Relaxed structures from a DFT study of Sn on Ga's site at the Ga core of the Lomer edge dislocation in GaAs (F-43m)

They can include metastable forms and reference structures, such as a clean host or a free molecule. Learned potentials proposed many of the starting structures, and made any amorphous part.

The defect in the dipole's cell (As280Ga279Sn, net moment 1 μB), relaxed in r2SCAN:
560
Lattice="19.9079 -20.1493 -2.0116 19.9108 20.1493 1.9971 0 0 16.0337" pbc="T T T"
Ga 19.932 -18.006 -0.009
As 22.023 -16.556 -0.01
As 18.071 -16.5 -0.008
Ga 24.433 -12.275 -0.01
Ga 20.445 -12.243 -0.008
Ga 16.546 -12.143 -0.007
Ga 12.632 -11.982 -0.005
As 26.51 -10.881 -0.012
As 18.533 -10.753 -0.008
As 22.457 -10.805 -0.009
As 10.616 -10.676 -0.005
As 14.639 -10.679 -0.006
Ga 8.633 -6.682 -0.004
Ga 12.6 -6.678 -0.005
Ga 16.504 -6.566 -0.007
Ga 20.377 -6.475 -0.009
Ga 24.389 -6.464 -0.01
Ga 28.478 -6.381 -0.011
Ga 32.57 -6.383 -0.013
As 10.614 -5.366 -0.004
As 6.725 -5.232 -0.004
As 14.507 -5.228 -0.006
As 18.361 -5.04 -0.008
As 22.325 -5.026 -0.009
As 26.365 -4.974 -0.01
As 34.684 -4.977 -0.015
As 30.524 -4.864 -0.012
Ga 9.42 -1.274 -0.012
Ga 11.853 -1.252 -0.006
Ga 5.494 -0.864 -0.009
Ga 1.516 -0.752 -0.003
Ga 15.702 -0.836 -0.01
Ga 19.704 -0.745 -0.008
Ga 23.738 -0.698 -0.008
Ga 37.309 -0.701 -0.016
Ga 27.809 -0.623 -0.011
Ga 33.241 -0.624 -0.013
As 19.543 -19.404 1.996
Ga 18.296 -15.089 1.997
Ga 22.253 -15.138 1.999
As 20.331 -13.663 1.997
As 24.336 -13.724 1.999
As 16.475 -13.519 1.997
Ga 18.534 -9.36 1.997
Ga 22.462 -9.36 1.996
Ga 26.504 -9.391 1.994
Ga 30.525 -9.396 1.994
Ga 10.617 -9.336 2
Ga 14.629 -9.335 1.998
As 8.606 -8.021 2.001
As 12.625 -8.019 1.999
As 16.58 -7.934 1.998
As 20.474 -7.899 1.996
As 24.47 -7.925 1.994
As 28.509 -7.879 1.993
Ga 10.615 -4.035 2.001
Ga 6.844 -3.879 2.001
Ga 14.397 -3.871 1.998
Ga 18.173 -3.63 1.997
Ga 22.141 -3.595 1.995
Ga 26.232 -3.516 1.994
Ga 34.816 -3.52 1.99
Ga 30.525 -3.365 1.992
As 8.786 -2.515 2.001
As 12.445 -2.524 2
As 5.106 -2.242 2.001
As 16.12 -2.221 1.998
As 20.056 -2.149 1.996
As 24.066 -2.117 1.996
As 36.982 -2.119 1.988
As 28.224 -2.016 1.993
As 32.825 -2.018 1.991
Sn 8.237 1.939 2.003
Ga 13.154 1.873 1.999
Ga 3.994 2.073 2.002
Ga 17.205 2.094 1.997
Ga 21.202 2.145 1.997
Ga 25.122 2.21 1.995
Ga 35.928 2.209 1.99
Ga 28.79 2.679 1.994
Ga 32.257 2.673 1.99
As 10.741 3.188 1.999
As 6.138 3.541 2.001
As 15.027 3.481 1.998
As 19.11 3.587 1.998
As 23.067 3.648 1.995
As 26.769 3.933 1.994
As 34.279 3.929 1.99
As 30.525 4.274 1.992
Ga 8.602 7.736 2
Ga 12.634 7.73 2
Ga 16.709 7.865 1.999
Ga 20.697 7.904 1.996
Ga 24.595 8.007 1.995
Ga 28.511 8.167 1.993
As 10.618 9.248 2
As 14.632 9.264 1.999
As 18.683 9.339 1.997
As 22.608 9.396 1.995
As 26.503 9.469 1.994
Ga 24.639 13.579 1.994
Ga 16.751 13.681 1.998
Ga 20.761 13.667 1.995
As 18.814 15.119 1.996
As 22.777 15.102 1.992
Ga 19.943 -18.003 4.001
As 22.041 -16.563 4
As 18.078 -16.501 4.001
Ga 24.43 -12.272 4.006
Ga 20.445 -12.242 4.002
Ga 16.546 -12.142 4.001
Ga 12.632 -11.982 4.003
As 26.509 -10.882 3.999
As 18.532 -10.753 4.001
As 22.454 -10.803 4.001
As 10.616 -10.676 4.004
As 14.638 -10.679 4.002
Ga 8.633 -6.682 4.006
Ga 12.6 -6.678 4.003
Ga 16.504 -6.567 4.002
Ga 20.377 -6.475 4
Ga 24.389 -6.463 3.999
Ga 28.478 -6.381 3.998
Ga 32.57 -6.383 3.997
As 10.614 -5.366 4.005
As 6.725 -5.232 4.006
As 14.507 -5.228 4.003
As 18.361 -5.04 4.002
As 22.325 -5.026 3.999
As 26.365 -4.974 3.999
As 34.684 -4.977 3.994
As 30.525 -4.864 3.997
Ga 9.421 -1.274 4.015
Ga 11.854 -1.25 4.005
Ga 5.49 -0.866 4.012
Ga 1.516 -0.752 4.009
Ga 15.702 -0.836 4.006
Ga 19.704 -0.745 4.001
Ga 23.738 -0.698 4
Ga 37.31 -0.7 3.993
Ga 27.809 -0.623 3.997
Ga 33.241 -0.624 3.996
As 13.502 0.514 4.016
As 3.658 0.691 4.017
As 17.565 0.693 4.002
As 21.593 0.746 4.001
As 25.62 0.829 3.999
As 35.431 0.829 3.995
As 29.279 1.342 3.998
As 31.766 1.336 3.995
Ga 10.628 4.678 4.046
Ga 6.398 4.947 4.039
Ga 14.839 4.914 4.01
Ga 18.888 5.008 4.003
Ga 22.845 5.059 4
Ga 26.679 5.304 3.999
Ga 34.372 5.301 3.995
Ga 30.527 5.573 3.996
As 8.582 6.228 4.007
As 12.664 6.227 4.009
As 16.799 6.413 4.004
As 20.81 6.484 4.001
As 24.664 6.632 3.999
As 28.517 6.835 3.998
As 32.536 6.835 3.996
Ga 14.637 10.754 4.005
Ga 18.678 10.783 4.002
Ga 22.606 10.787 4
Ga 26.514 10.812 3.998
As 16.671 12.221 4.002
As 20.665 12.246 4
As 24.561 12.213 3.999
As 12.632 12.269 4.004
Ga 18.996 16.548 4.002
Ga 22.957 16.506 3.999
As 21.081 17.996 4
As 7.731 0.461 4.114
As 19.55 -19.403 6.004
Ga 18.298 -15.089 6.005
Ga 22.257 -15.138 6.005
As 20.333 -13.665 6.005
As 24.345 -13.734 6.003
As 16.476 -13.519 6.005
Ga 18.534 -9.36 6.005
Ga 22.461 -9.358 6.006
Ga 26.504 -9.391 6.003
Ga 30.525 -9.396 6.003
Ga 10.617 -9.335 6.008
Ga 14.629 -9.334 6.006
As 8.606 -8.021 6.011
As 12.625 -8.018 6.007
As 16.58 -7.934 6.007
As 20.474 -7.898 6.005
As 24.469 -7.925 6.003
As 28.509 -7.879 6.002
Ga 10.621 -4.04 6.013
Ga 6.842 -3.874 6.01
Ga 14.395 -3.869 6.008
Ga 18.172 -3.629 6.006
Ga 22.14 -3.594 6.003
Ga 26.231 -3.516 6.003
Ga 34.817 -3.519 5.999
Ga 30.525 -3.365 6.001
As 8.792 -2.524 6.022
As 12.444 -2.521 6.012
As 5.11 -2.232 6.027
As 16.119 -2.221 6.011
As 20.055 -2.148 6.005
As 24.065 -2.117 6.005
As 36.984 -2.119 5.998
As 28.224 -2.016 6.002
As 32.826 -2.017 6
Ga 13.07 1.908 6.013
Ga 4.047 2.101 6.019
Ga 17.189 2.097 6.006
Ga 21.197 2.146 6.005
Ga 25.12 2.211 6.003
Ga 35.932 2.21 5.999
Ga 28.79 2.679 6.003
Ga 32.258 2.673 5.999
As 10.623 3.113 6.016
As 6.24 3.471 6.015
As 15 3.469 6.01
As 19.102 3.585 6.007
As 23.064 3.647 6.004
As 26.768 3.933 6.003
As 34.281 3.929 5.999
As 30.526 4.274 6
Ga 8.601 7.732 6.018
Ga 12.637 7.73 6.017
Ga 16.71 7.865 6.009
Ga 20.697 7.904 6.005
Ga 24.595 8.007 6.004
Ga 28.511 8.167 6.002
As 10.618 9.246 6.01
As 14.634 9.265 6.01
As 18.684 9.34 6.006
As 22.608 9.396 6.004
As 26.503 9.469 6.003
Ga 24.638 13.579 6.003
Ga 16.751 13.681 6.007
Ga 20.761 13.668 6.006
As 18.814 15.119 6.006
As 22.777 15.102 6.007
Ga 8.2 1.942 6.056
Ga 19.946 -18.002 8.008
As 22.043 -16.563 8.007
As 18.079 -16.501 8.009
Ga 24.433 -12.279 8.006
Ga 20.446 -12.243 8.009
Ga 16.546 -12.143 8.009
Ga 12.632 -11.982 8.011
As 26.51 -10.884 8.005
As 18.533 -10.754 8.009
As 22.457 -10.807 8.008
As 10.616 -10.677 8.012
As 14.639 -10.68 8.01
Ga 8.633 -6.681 8.015
Ga 12.602 -6.679 8.012
Ga 16.503 -6.566 8.011
Ga 20.376 -6.474 8.009
Ga 24.388 -6.463 8.007
Ga 28.479 -6.38 8.006
Ga 32.571 -6.382 8.005
As 10.617 -5.369 8.017
As 6.726 -5.229 8.016
As 14.507 -5.228 8.012
As 18.36 -5.039 8.011
As 22.325 -5.026 8.008
As 26.365 -4.974 8.007
As 34.685 -4.976 8.003
As 30.525 -4.863 8.005
Ga 9.406 -1.236 8.019
Ga 11.839 -1.24 8.013
Ga 5.547 -0.821 8.02
Ga 15.688 -0.825 8.012
Ga 1.531 -0.743 8.017
Ga 19.7 -0.742 8.009
Ga 23.736 -0.697 8.009
Ga 37.315 -0.699 8.001
Ga 27.809 -0.622 8.006
Ga 33.243 -0.623 8.004
As 7.752 0.527 8.027
As 13.487 0.526 8.015
As 3.675 0.696 8.019
As 17.559 0.695 8.01
As 21.591 0.746 8.01
As 25.619 0.829 8.007
As 35.434 0.829 8.003
As 29.279 1.342 8.007
As 31.767 1.337 8.003
Ga 10.618 4.645 8.021
Ga 6.404 4.922 8.02
Ga 14.832 4.914 8.014
Ga 18.885 5.008 8.011
Ga 22.844 5.059 8.008
Ga 26.678 5.304 8.007
Ga 34.373 5.301 8.003
Ga 30.527 5.572 8.005
As 8.583 6.219 8.015
As 12.653 6.216 8.014
As 16.796 6.411 8.012
As 20.808 6.483 8.009
As 24.664 6.631 8.008
As 28.517 6.834 8.006
As 32.536 6.834 8.004
Ga 14.638 10.754 8.014
Ga 18.679 10.784 8.011
Ga 22.607 10.788 8.009
Ga 26.514 10.812 8.007
As 16.672 12.221 8.012
As 20.665 12.247 8.01
As 24.562 12.214 8.008
As 12.632 12.269 8.013
Ga 22.964 16.511 8.013
Ga 18.999 16.55 8.011
As 21.084 17.997 8.012
As 19.551 -19.403 10.011
Ga 18.298 -15.089 10.013
Ga 22.257 -15.138 10.009
As 20.333 -13.665 10.013
As 24.345 -13.734 10.01
As 16.476 -13.519 10.014
Ga 18.534 -9.36 10.013
Ga 22.461 -9.359 10.01
Ga 26.503 -9.391 10.008
Ga 30.525 -9.396 10.007
Ga 10.617 -9.336 10.016
Ga 14.63 -9.336 10.015
As 8.606 -8.022 10.018
As 12.626 -8.021 10.016
As 16.58 -7.935 10.014
As 20.474 -7.898 10.012
As 24.469 -7.925 10.01
As 28.51 -7.879 10.009
Ga 10.618 -4.032 10.017
Ga 6.845 -3.865 10.018
Ga 14.392 -3.866 10.015
Ga 18.169 -3.626 10.014
Ga 22.139 -3.594 10.012
Ga 26.231 -3.516 10.011
Ga 34.819 -3.518 10.007
Ga 30.525 -3.364 10.009
As 8.793 -2.514 10.018
As 12.443 -2.517 10.016
As 5.119 -2.218 10.018
As 16.116 -2.217 10.015
As 20.054 -2.147 10.013
As 24.064 -2.116 10.013
As 36.986 -2.118 10.005
As 28.224 -2.016 10.01
As 32.827 -2.017 10.008
Ga 8.189 1.921 10.019
Ga 13.056 1.912 10.016
Ga 4.053 2.104 10.02
Ga 17.184 2.099 10.014
Ga 21.195 2.146 10.014
Ga 25.12 2.211 10.011
Ga 35.933 2.21 10.007
Ga 28.79 2.679 10.011
Ga 32.258 2.674 10.007
As 10.618 3.109 10.017
As 6.242 3.471 10.018
As 14.995 3.468 10.015
As 19.1 3.584 10.015
As 23.063 3.647 10.012
As 26.768 3.933 10.011
As 34.282 3.929 10.007
As 30.526 4.274 10.009
Ga 8.601 7.729 10.017
Ga 12.633 7.723 10.017
Ga 16.708 7.864 10.016
Ga 20.696 7.904 10.013
Ga 24.594 8.006 10.012
Ga 28.511 8.167 10.01
As 10.617 9.245 10.017
As 14.631 9.262 10.017
As 18.683 9.338 10.014
As 22.608 9.395 10.012
As 26.503 9.468 10.011
Ga 24.64 13.581 10.012
Ga 16.753 13.683 10.015
Ga 20.763 13.67 10.015
As 18.816 15.121 10.015
As 22.78 15.104 10.016
Ga 19.943 -18.003 12.015
As 22.041 -16.563 12.013
As 18.078 -16.501 12.017
Ga 24.43 -12.273 12.007
Ga 20.445 -12.242 12.016
Ga 16.546 -12.143 12.018
Ga 12.632 -11.982 12.02
As 26.509 -10.882 12.012
As 18.532 -10.753 12.017
As 22.454 -10.803 12.014
As 10.616 -10.677 12.021
As 14.638 -10.68 12.019
Ga 8.633 -6.681 12.021
Ga 12.602 -6.679 12.019
Ga 16.503 -6.566 12.018
Ga 20.377 -6.475 12.016
Ga 24.389 -6.463 12.014
Ga 28.478 -6.381 12.013
Ga 32.571 -6.383 12.012
As 10.616 -5.369 12.018
As 6.726 -5.229 12.019
As 14.507 -5.228 12.018
As 18.361 -5.04 12.017
As 22.325 -5.026 12.016
As 26.365 -4.974 12.015
As 34.684 -4.977 12.01
As 30.525 -4.864 12.013
Ga 9.405 -1.237 12.019
Ga 11.839 -1.24 12.019
Ga 5.547 -0.822 12.018
Ga 15.688 -0.825 12.018
Ga 1.532 -0.743 12.023
Ga 19.7 -0.742 12.017
Ga 23.736 -0.697 12.017
Ga 37.315 -0.698 12.009
Ga 27.809 -0.622 12.014
Ga 33.243 -0.623 12.013
As 7.752 0.527 12.011
As 13.487 0.526 12.017
As 3.675 0.695 12.021
As 17.559 0.695 12.017
As 21.591 0.746 12.018
As 25.619 0.829 12.015
As 35.435 0.829 12.011
As 29.279 1.342 12.015
As 31.767 1.336 12.012
Ga 10.618 4.645 12.012
Ga 6.404 4.922 12.015
Ga 14.832 4.913 12.017
Ga 18.885 5.008 12.018
Ga 22.844 5.059 12.016
Ga 26.678 5.304 12.015
Ga 34.373 5.301 12.011
Ga 30.527 5.573 12.013
As 8.583 6.219 12.019
As 12.653 6.216 12.019
As 16.796 6.411 12.019
As 20.808 6.483 12.017
As 24.664 6.631 12.016
As 28.517 6.834 12.014
As 32.536 6.834 12.013
Ga 14.638 10.754 12.019
Ga 18.678 10.783 12.018
Ga 22.607 10.788 12.016
Ga 26.514 10.812 12.015
As 16.672 12.221 12.018
As 20.665 12.246 12.017
As 24.562 12.213 12.015
As 12.632 12.269 12.02
Ga 22.974 16.521 12.017
Ga 19.002 16.553 12.019
As 21.089 18.001 12.017
As 19.543 -19.404 14.019
Ga 18.296 -15.089 14.021
Ga 22.253 -15.138 14.014
As 20.331 -13.663 14.021
As 24.336 -13.724 14.014
As 16.475 -13.519 14.022
Ga 18.534 -9.36 14.021
Ga 22.462 -9.36 14.02
Ga 26.504 -9.391 14.016
Ga 30.525 -9.396 14.016
Ga 10.617 -9.335 14.024
Ga 14.629 -9.335 14.023
As 8.606 -8.021 14.025
As 12.625 -8.018 14.024
As 16.58 -7.934 14.022
As 20.474 -7.899 14.021
As 24.47 -7.925 14.019
As 28.509 -7.879 14.017
Ga 10.621 -4.04 14.021
Ga 6.842 -3.874 14.025
Ga 14.395 -3.869 14.023
Ga 18.172 -3.629 14.02
Ga 22.14 -3.595 14.02
Ga 26.231 -3.516 14.019
Ga 34.817 -3.519 14.015
Ga 30.525 -3.365 14.017
As 8.791 -2.524 14.014
As 12.444 -2.521 14.02
As 5.11 -2.232 14.011
As 16.119 -2.221 14.018
As 20.055 -2.148 14.02
As 24.065 -2.117 14.021
As 36.984 -2.119 14.013
As 28.224 -2.016 14.018
As 32.826 -2.018 14.016
Ga 8.198 1.941 13.981
Ga 13.07 1.908 14.019
Ga 4.047 2.101 14.021
Ga 17.189 2.097 14.021
Ga 21.197 2.146 14.022
Ga 25.12 2.211 14.02
Ga 35.932 2.21 14.015
Ga 28.79 2.679 14.019
Ga 32.258 2.673 14.016
As 10.622 3.112 14.018
As 6.239 3.471 14.02
As 15 3.469 14.021
As 19.102 3.585 14.023
As 23.064 3.647 14.02
As 26.768 3.933 14.019
As 34.281 3.929 14.016
As 30.526 4.274 14.017
Ga 8.601 7.733 14.016
Ga 12.636 7.73 14.016
Ga 16.709 7.865 14.022
Ga 20.697 7.904 14.021
Ga 24.595 8.006 14.02
Ga 28.511 8.167 14.019
As 10.618 9.246 14.023
As 14.633 9.265 14.023
As 18.684 9.339 14.022
As 22.608 9.395 14.02
As 26.503 9.468 14.019
Ga 24.64 13.581 14.019
Ga 16.752 13.682 14.023
Ga 20.763 13.669 14.02
As 18.816 15.12 14.021
As 22.78 15.104 14.017
As 7.732 0.462 15.926
As 13.501 0.514 16.015
As 3.658 0.69 16.022
As 17.565 0.693 16.024
As 21.593 0.746 16.026
As 25.62 0.829 16.024
As 35.431 0.829 16.019
As 29.279 1.342 16.023
As 31.766 1.336 16.02
Ga 10.627 4.678 15.986
Ga 6.399 4.946 15.996
Ga 14.839 4.914 16.02
Ga 18.888 5.008 16.026
Ga 22.845 5.059 16.025
Ga 26.679 5.304 16.024
Ga 34.372 5.301 16.02
Ga 30.527 5.573 16.021
As 8.582 6.229 16.027
As 12.664 6.227 16.024
As 16.799 6.413 16.027
As 20.81 6.483 16.025
As 24.664 6.631 16.024
As 28.517 6.835 16.023
As 32.536 6.834 16.021
Ga 14.637 10.754 16.028
Ga 18.678 10.783 16.026
Ga 22.607 10.788 16.024
Ga 26.514 10.812 16.023
As 16.671 12.221 16.027
As 20.665 12.246 16.024
As 24.562 12.214 16.023
As 12.632 12.269 16.028
Ga 18.998 16.55 16.026
Ga 22.964 16.512 16.021
As 21.084 17.997 16.022
